First-principles data

We ran r²SCAN on CFeMgNi<sub>2</sub> (space group P4/mmm) (uniaxial strain ε = -1.5% along [100]) and found that its near-Fermi-level density of states (DOS, window half-width ≈ 0.2 eV) is 0.550 states/eV per atom, its spin polarization near the Fermi level is 14.33 % and its largest on-site spin moment is 2.398 μ_B.

We ran r²SCAN+SOC on Mg2TaIn (space group P4/mmm) and found that its near-Fermi-level density of states (DOS, window half-width ≈ 0.2 eV) is 0.330 states/eV per atom and its average Fermi velocity is 5.087 10⁵ m/s.